r2SCAN predicts that a Ru(Ti) center in tetragonal perovskite TiBaO3 (remark: the perfect host is probably unstable at 0 K) has a distance from the Ru atom to its nearest neighbour, O (charge -2) of 2.08 Å and a displacement of the Ru atom from the lattice site (charge -2) of 0.13 Å. HSE06 gives a Ru(i) center in zeta-Nb2O5 a distance from the Ru atom to its nearest neighbour, O (charge +6) of 1.77 Å, a distance from the Ru atom to its nearest neighbour, O (charge +5) of 1.88 Å, a distance from the Ru atom to its nearest neighbour, O (charge +4) of 1.89 Å, a distance from the Ru atom to its nearest neighbour, O (charge +3) of 1.97 Å, a distance from the Ru atom to its nearest neighbour, O (charge +2) of 2.04 Å and a distance from the Ru atom to its nearest neighbour, O (charge +1) of 2.03 Å. r2SCAN gives a Ru(i) center in bixbyite Y2O3 a distance from the Ru atom to its nearest neighbour, O (charge -2) of 2.02 Å. DD-RSH-CAM gives Ru on Hf's site in HfO2 (P42/nmc) (remark: this charge state isn't settled) a distance from the Ru atom to its nearest neighbour, O (charge +1) of 1.90 Å, a displacement of the Ru atom from the lattice site (charge +1) of 0.45 Å, a distance from the Ru atom to its nearest neighbour, O (charge 0) of 1.91 Å, a displacement of the Ru atom from the lattice site (charge 0) of 0.35 Å, a distance from the Ru atom to its nearest neighbour, O (charge -1) of 2.03 Å and a displacement of the Ru atom from the lattice site (charge -1) of 0.32 Å. DD-RSH-CAM predicts that a Ru(Be) center in α-BeO has a distance from the Ru atom to its nearest neighbour, O (charge -3) of 2.01 Å, a displacement of the Ru atom from the lattice site (charge -3) of 0.28 Å, a distance from the Ru atom to its nearest neighbour, O (charge -4) of 1.95 Å and a displacement of the Ru atom from the lattice site (charge -4) of 0.56 Å. HSE06 gives a Ru(Hf) center in zircon-type HfSiO4 a distance from the Ru atom to its nearest neighbour, O (charge -1) of 2.17 Å, a displacement of the Ru atom from the lattice site (charge -1) of 0.00 Å, a distance from the Ru atom to its nearest neighbour, O (charge -2) of 2.23 Å, a displacement of the Ru atom from the lattice site (charge -2) of 0.00 Å, a distance from the Ru atom to its nearest neighbour, O (charge -4) of 2.09 Å and a displacement of the Ru atom from the lattice site (charge -4) of 0.74 Å. HSE06 predicts that a Ru(Ti) center in anatase TiO2 has a distance from the Ru atom to its nearest neighbour, O (charge +1) of 1.92 Å, a displacement of the Ru atom from the lattice site (charge +1) of 0.00 Å, a distance from the Ru atom to its nearest neighbour, O (charge 0) of 1.93 Å, a displacement of the Ru atom from the lattice site (charge 0) of 0.01 Å, a distance from the Ru atom to its nearest neighbour, O (charge -1) of 1.97 Å and a displacement of the Ru atom from the lattice site (charge -1) of 0.04 Å. DD-RSH-CAM gives a Ru(Y) center in rhombohedral YOF (#166) a distance from the Ru atom to its nearest neighbour, O (charge -3) of 2.10 Å and a displacement of the Ru atom from the lattice site (charge -3) of 1.24 Å. HSE06 predicts that Ru on W's site in WO3 (P21/c) has a distance from the Ru atom to its nearest neighbour, O (charge -4) of 1.93 Å and a displacement of the Ru atom from the lattice site (charge -4) of 0.20 Å. DD-RSH-CAM gives a Ru(Zr) center in m-ZrO2 a distance from the Ru atom to its nearest neighbour, O (charge 0) of 1.91 Å, a displacement of the Ru atom from the lattice site (charge 0) of 0.26 Å, a distance from the Ru atom to its nearest neighbour, O (charge -1) of 1.99 Å, a displacement of the Ru atom from the lattice site (charge -1) of 0.25 Å, a distance from the Ru atom to its nearest neighbour, O (charge -2) of 2.05 Å and a displacement of the Ru atom from the lattice site (charge -2) of 0.33 Å. DD-RSH-CAM predicts that a Ru(Pb) center in macedonite (TiPbO3) has a distance from the Ru atom to its nearest neighbour, O (charge +4) of 1.58 Å, a displacement of the Ru atom from the lattice site (charge +4) of 0.79 Å, a distance from the Ru atom to its nearest neighbour, O (charge +1) of 1.93 Å, a displacement of the Ru atom from the lattice site (charge +1) of 1.14 Å, a distance from the Ru atom to its nearest neighbour, O (charge 0) of 2.01 Å and a displacement of the Ru atom from the lattice site (charge 0) of 1.19 Å. DD-RSH-CAM predicts that Ru on Al's site in rhombohedral LaAlO3 (R-3c) has a distance from the Ru atom to its nearest neighbour, O (charge +3) of 1.90 Å, a displacement of the Ru atom from the lattice site (charge +3) of 0.00 Å, a distance from the Ru atom to its nearest neighbour, O (charge +2) of 1.90 Å, a displacement of the Ru atom from the lattice site (charge +2) of 0.00 Å, a distance from the Ru atom to its nearest neighbour, O (charge +1) of 1.91 Å and a displacement of the Ru atom from the lattice site (charge +1) of 0.00 Å.